Simulation summary

reaction Hf(CH3)(Cp)* → Hf(CH3)* + (Cp)* on Hf/N-terminated HfN(100) | RPBE//rev-vdW-DF2 (remark: this method puts whole depositions too far uphill) | reaction energy (each species adsorbed separately) 1.43 eV
the reaction Mo(C6H6)2* → Mo(cyclo[CCHCHCHCHCH])(C6H6)* + H* on Mo/Si-terminated tetragonal MoSi2(110) | harmonic transition-state theory on RPBE//rev-vdW-DF2 | log10 of the backward rate constant in s⁻¹ (300 °C, per site at unit coverages) -2.8 | log10 of the reaction probability per collision from the gas (300 °C) -11.0
splitting of CH2CO* into CH2* + CO* on the mixed aluminum/ruthenium-terminated RuAl(110) surface | r2SCAN+rVV10//rev-vdW-DF2 (remark: not checked against measurements; the slab's lower magnetic state isn't used) | reaction energy (each species adsorbed separately) -0.67 eV
zinc blende indium phosphide (space group F-43m), C_P-C_P, charge +2, atom: In with 1 C at 2.32 Å, 2 P at 2.62 Å and 1 In at 3.05 Å, 1.9 Å from the defect | PBEsol ΔSCF on r2SCAN geometries (remark: such values missed their lab check, which had only other elements; one k-point can split like atoms by about 0.3 eV) | core-level In 3d binding-energy shift (relative to the perfect crystal) 0.50 eV